{"formula": "ordered CuS0.5Se0.5", "sg": "P3m1", "case": "-2.25% isotropic strain within the (0001) plane", "xc": "BLYP", "volume [Å³/atom]": 19.5}
{"formula": "Cu6SnSi", "sg": "Pmm2", "xc": "DFT-PBE", "remark": "doubtful: it includes the strain energy of another functional's geometry", "formation energy [eV/atom]": 0.01}
{"formula": "Sc2Ti2O7", "sg": "C2/m", "case": "-0.75% uniaxial strain along [100]", "xc": "DFT-PBEsol", "remark": "doubtful", "electron effective mass [m_e]": 2.89}
{"formula": "SiCO4", "sg": "C2", "case": "under 7.5 GPa pressure", "xc": "PET-OMAD-S (machine-learned potential)", "volume [Å³/atom]": 11.0}
{"formula": "SrAg3AuSb2 (strontium silver gold antimonide)", "sg": "R3m", "xc": "DFT-PBEsol", "density of states within about 0.2 eV of the Fermi level [states/eV per atom]": 0.177}
{"formula": "La5YO9 (lanthanum yttrium oxide)", "sg": "P3m1", "case": "-1.2% isotropic strain within the (0001) plane", "xc": "DFT-PBE", "volume [Å³/atom]": 16.0}
{"formula": "ScCu2GaO4 (scandium copper gallium oxide)", "sg": "P-3m1", "xc": "DFT-PBEsol", "remark": "doubtful", "hole mass (harmonic mean over directions) [m_e]": 1.042}
{"formula": "Pd5SiSn", "sg": "R3m", "xc": "PET-MAD-S 1.6 (machine-learned potential)", "formation energy [eV/atom]": -0.36}